Computed values

At the r2SCAN+rVV10 level, Pt incorporated on the Ti sublattice (12-fold site) in Te4Ti5 (I4/m, No. 87) (1 in every 15 substituted) shows a density of states within about 0.4 eV of the Fermi energy of 0.802 states/eV per atom.
At the MACE-MPA-0 (machine-learned potential) level, NiPt2 (I4/mmm, No. 139) shows a ΔEf of -0.1 eV atom⁻¹.
According to MS-B86bl, Pd8Pt4Ti3Zr (I4/mmm, No. 139) (remark: doubtful: the average over energy may be far from the value at the Fermi level itself, and can even change the other way) has a density of states within about 0.4 eV of the Fermi energy of 0.496 states/eV per atom.
According to r²SCAN, a (001)-oriented Co4FeNi4 surface (I4/mmm, No. 139) (t_film = 6.9 Å) has a magnetic moment per atom of 1.5 μB per atom.
According to HISS, a (010)-oriented In5Pd6Zn surface (C2/m, No. 12) (t_film = 6.8 Å) (remark: doubtful: the k-mesh, or the interpolation on it, may be too coarse) has a density of states within about 0.2 eV of the Fermi energy of 0.300 states/eV per atom.
According to rMS-RPBEl, a neutral Ta-on-Mo antisite in Ta2W3MoN6 (P3m1) (48-atom cell) has a density of states within about 0.4 eV of the Fermi energy of 0.556 states/eV per atom.
According to HSE, a (001)-oriented MnV10 surface (C2/m, No. 12) (t_film = 9.7 Å) has a calculated band gap of 0.0 eV.
At the HISS level, a (001)-oriented BiPtSe surface (P2_13, No. 198) (t_film = 9.7 Å) (remark: doubtful: it includes the strain energy of another functional's geometry) shows a surface energy σ of 0.4 J m⁻².
At the HSE level, Ca incorporated on the Ag sublattice in Ag3NO3Se (R3c, No. 161) (1 in every 12 substituted) shows a calculated largest energy gap near the Fermi level of 1.323 eV and a calculated energy separation between the highest filled and lowest empty states of 0.000 eV.
According to r²SCAN, a neutral Zn-site vacancy in BaSr2Zn (P4mm, No. 99) (32-atom cell, μi = μi(pure element)) has an E_f of 0.6 eV.
At the HISS level, a free-standing 2D crystal of FGaS (Pnnm, No. 58) (thickness 1 layer) shows a calculated direct band gap of 5.662 eV and a hole effective mass mh* harmonically averaged over directions of 0.469 m₀.
At the rev-vdW-DF2 level, a sheet of TiS2 (R3m) (3 layers) (remark: doubtful) shows a CBM depth below vacuum of 6.2 eV.